PBEsol gives CrMn2Al(110) (#123) (4.0 Å film) (remark: doubtful) a surface energy γ of 2.46 J/m2. LDA predicts that the V_{Te}^{0} defect (site 4 of 6) in Cd4Zn3SeTe6 (#160) (42-atom cell, from the pure elements) (remark: doubtful: it includes the strain energy of another functional's geometry) has a formation enthalpy of 2.82 eV. PBEsol predicts that GaAl5P3As3 (#25) has a cell parameter a of 3.941 Å, a cell length b of 3.941 Å and a c lattice constant of 16.70 Å. TASK gives a sheet of bismuth diselenide (#12) (1 layer) an ionization potential (IP) of 5.61 eV. LDA predicts that the Br_{Te} defect in NaCl-type neptunium monotelluride (1 in 16) (remark: doubtful: it includes the strain energy of another functional's geometry) has an energy of substitution of -0.03 eV. PBEsol predicts that VWRh4 (#10) (remark: doubtful: it relaxed to a cell whose proportions differ from the given one's by over 8%) has a cell volume per atom of 13.8 Å3/atom. r2SCAN predicts that the (100) surface of SrRhGa (P4/nmm) (8.7 Å film) has a mean nearest-neighbor separation of 2.664 Å, a z_max − z_min of the slab's atomic positions of 6.873 Å and a min. internuclear distance of 2.432 Å. PBEsol predicts that RbNbCl6 (#148) has a modulus of rigidity (Hill average) of 5.09 GPa, a Young's modulus (Voigt–Reuss–Hill average) of 13.04 GPa, an elastic modulus C11 of 14.40 GPa, an elastic modulus C12 of 5.98 GPa, an elastic modulus C13 of 6.37 GPa and an elastic modulus C33 of 25.78 GPa. B3LYP gives the Cu_{i}^{0} defect in BaInVF6 (#156) (27-atom cell) (remark: doubtful) a calculated maximum gap around the Fermi energy of 1.945 eV. HSE06 predicts that the V_{Te}^{0} defect in La8Bi4SbTe3 (#166) (32-atom cell) has a DOS near E_F (about ±0.4 eV) of 0.371 states/eV per atom. PET-OMat-S (machine-learned potential) predicts that CaV3O8 (#12) has a cell volume per atom of 14.1 Å3/atom. PBEsol predicts that the Tl_{Pb} defect in orthorhombic lead dichloride (1 in 8) has a calculated maximum gap around the Fermi energy of 2.812 eV and a calculated gap between the highest occupied and lowest unoccupied levels of 0.000 eV. Experimentally, undoped PbCl2 (orthorhombic, Pnma) has a band gap of 4.88 eV (298 K).